* TlS2IO8 (space group C2/m): HSE06 calculated band-gap energy 4.0 eV
* LiZr2(AsO4)3 (space group R-3c): r2SCAN calculated band-gap energy 4.6 eV